Compound, Space group, Case, Method, Result, experiment
GaBNSb, P6̄m2, under 1 GPa, PBE+D3(BJ), unit cell dimension a 3.502 Å; c 7.045 Å; crystallographic density Dx 4.799 g/cc; mean nearest-neighbor separation 2.022 Å; Sb-site bond length averaged over the 3 nearest neighbours 2.022 Å, -
YSc₂In₃N₆ (yttrium scandium indium nitride), C2/m, -, DFT-PBEsol, unit cell dimension a 10.38 Å; b lattice parameter 4.639 Å; c 6.558 Å; crystallographic density Dx 6.742 g/cc; mean nearest-neighbor separation 2.262 Å; conventional unit-cell parameter β 108.8 °, -
WCS, C2/m, under 7.5 GPa, DFT-r2SCAN, unit cell dimension a 8.283 Å; b lattice parameter 3.061 Å; c 6.451 Å; crystallographic density Dx 10.94 g/cc; mean nearest-neighbor separation 2.056 Å; shortest bond length from W to its first coordination sphere 2.174 Å, -
RuO₄ (ruthenium oxide), C2/c, under 2 GPa, r2SCAN+D3(BJ), unit cell dimension a 8.890 Å; b lattice parameter 4.171 Å; c 8.036 Å; crystallographic density Dx 4.119 g/cc; mean nearest-neighbor separation 1.687 Å; shortest bond length from O to its first coordination sphere 1.687 Å, "RuO4 (monoclinic, C2/c) at ambient pressure: density 3.29 g/cm³ (relative density)"
LuInO₃ (lutetium indium oxide), C2/m, -, DFT-PBE, unit cell dimension a 12.14 Å; b lattice parameter 3.328 Å; c 7.082 Å; crystallographic density Dx 8.162 g/cc; mean nearest-neighbor separation 2.125 Å; conventional unit-cell parameter β 106.2 °, LuInO3 (P63cm): density 8.3 g/cm³
HfZrS₄ (hafnium zirconium sulfide), P3̄m1, under 1 GPa, PBE+D3(BJ), unit cell dimension a 3.600 Å; c 11.28 Å; crystallographic density Dx 5.221 g/cc; mean nearest-neighbor separation 2.540 Å; shortest bond length from S to its first coordination sphere 2.533 Å; longest S bond length in the first coordination shell 2.547 Å, -
HoB2, P6/mmm, -, DFT-PBE, unit cell dimension a 3.263 Å; c 3.856 Å; crystallographic density Dx 8.712 g/cc; mean nearest-neighbor separation 2.154 Å, "a = 3.279, c = 3.811 Å (AlB2 type, high-pressure synthesis), density 8.72 g/cm³ (hexagonal)"
InGaN₂ (indium gallium nitride), R3m, (0001)-plane biaxial strain: +0.75%, DFT-PBEsol, unit cell dimension a 3.375 Å; c 16.48 Å; crystallographic density Dx 6.512 g/cc; mean nearest-neighbor separation 1.998 Å; shortest bond length from N to its first coordination sphere 1.921 Å; longest N bond length in the first coordination shell 2.169 Å, -
Ta-Nb-Fe-In compound TaNbFe₄In₂, R3̄m, (0001)-plane biaxial strain: +1.2%, DFT-PBE, unit cell dimension a 4.381 Å; c 21.03 Å; crystallographic density Dx 10.36 g/cc; mean nearest-neighbor separation 2.625 Å; shortest bond length from Ta to its first coordination sphere 2.616 Å; longest Ta bond length in the first coordination shell 2.678 Å, -
A7 Sb, -, -, DFT-PBE, unit cell dimension a 4.377 Å; c 11.53 Å; crystallographic density Dx 6.345 g/cc; mean nearest-neighbor separation 2.950 Å, "a = 4.31 Å (trigonal), density 6.6 g/cm³ (293 K)"
T-CuLa₂O₄, I4/mmm, -, DFT-PBEsol, unit cell dimension a 3.771 Å; c 13.05 Å; crystallographic density Dx 7.257 g/cc; mean nearest-neighbor separation 2.127 Å, "a = 3.79, c = 13.19 Å (K2NiF4 type, oxygen excess delta, non-superconducting); CuLa2O4 (Cmce): density 7.03 g/cm³ (single crystal, annealed in N2)"
zinc-blende CdTe, F-43m, at 4 GPa, DFT-PBEsol, unit cell dimension a 6.323 Å; crystallographic density Dx 6.306 g/cc; mean nearest-neighbor separation 2.738 Å; shortest bond length from Te to its first coordination sphere 2.738 Å; longest Te bond length in the first coordination shell 2.738 Å; volumetric change -7.642 %, "CdTe (cubic, F-43m) at ambient pressure: density 5.86 g/cm³; CdTe (β, cubic, F-43m) at ambient pressure: a = 6.48 Å"